DFT results

| formula | space group | theory | result |
|---|---|---|---|
| Y3GaSn2 | Pnma | DFT-r2SCAN | electric field gradient V_zz at Ga -6.32 ×10²¹ V/m²; EFG asymmetry (Ga) 0.41; size of the Ga NMR quadrupolar coupling C_Q 26.1 MHz; position of the highest-frequency peak in the gallium NQR spectrum 13.4 MHz |
| Ba2PaNpO6 | Fm-3m | DFT-HSE06 | calculated minimum direct band gap 0.77 eV |
| CsP7 | Pbcm | r²SCAN+rVV10 | electron mass parallel to the a-axis 1.5 m_e; electron effective mass along the c axis 2.4 m_e; electron effective mass along b 2.8 m_e |
| Ba2Zn3In4Ga | P-4m2 | DFT-r2SCAN | size of the Ga NMR quadrupolar coupling C_Q 20.5 MHz; position of the highest-frequency peak in the gallium NQR spectrum 10.3 MHz |
| SrAu2In5 | Immm | DFT-r2SCAN | volume 24.8 A^3/atom |
| PbC2O4 | P-1 | r²SCAN+rVV10 | compression modulus 32 GPa |
| α-cobalt orthosilicate | - | r²SCAN+U | elastic modulus c11 196 GPa; elastic modulus c12 102 GPa; elastic modulus c13 101 GPa; elastic modulus c22 239 GPa; elastic modulus c23 105 GPa; elastic modulus c33 302 GPa |
| Sr4Al6O12Te | I-43m | DFT-r2SCAN | occupation n_3p per Al atom 0.7; VBM-referenced center of mass of the occupied Al 3p partial DOS -4.02 eV; occupation n_2p per O atom 5.3; VBM-referenced center of mass of the occupied O 2p partial DOS -3.11 eV; occupation n_5s per Te atom 1.9; VBM-referenced center of mass of the occupied Te 5s partial DOS -8.56 eV |
| ScPdPt6 | P4/mmm | DFT-r2SCAN | elastic modulus c11 314 GPa; elastic modulus c12 200 GPa; elastic modulus c13 184 GPa; elastic modulus c33 322 GPa; elastic modulus c44 91.5 GPa; elastic modulus c66 121 GPa |
| Li3Ce2TiSe6 | C2/m | r²SCAN shifted to the HSE06 gap | static refractive index n(0) 2.35; high-frequency dielectric constant ε_∞ 5.50; n at 589 nm 2.47; optical birefringence (λ → ∞) 0.143; Δn(589 nm) 0.185; direct absorption onset at α = 1 μm⁻¹ 2.34 eV |
| PdPtBi6 | R-3 | r²SCAN+rVV10 | real relative permittivity (n² − k²) at 633 nm -21; Im(ε) at 633 nm 23 |
| LaHf2F11 | Ibam | DFT-r2SCAN | average electron effective mass 31.00 m_e |